First-principles data

With r²SCAN+rVV10, we obtain for the neutral point defect V_Hg in SnHg2SiAs4 (I-4) (Wyckoff position 2a at (0, 0, 0), Hg-rich limit) a formation energy of 1.32 eV.
Calculations on the (100) surface of Ba2CrO4 (Pnma) (ending in Ba over 3 O, Cr and BaO, from the bulk band edges) with r²SCAN+U yield an electron affinity of 1.44 eV.
Calculations on the point defect V_O in Al4CO4 (Cmc21) (at (0, 0.2, 0.84), Wyckoff 4a) with r²SCAN with HSE06 band edges yield an emission width at 300 K (electron capture at charge +1) of 0.69 eV.
With r2SCAN, we obtain for a (010)-oriented surface of Zr23S32 (P1) (terminated by S (out of Zr6S8) over Zr4S6 (out of Zr5S8) and S and, on the other side, terminated by ZrS2 (out of Zr5S8) over Zr6S7 (out of Zr6S8) and S) a mean surface energy of 0.85 J/m² and a mean tensile surface stress averaged over directions of 0.4 N/m.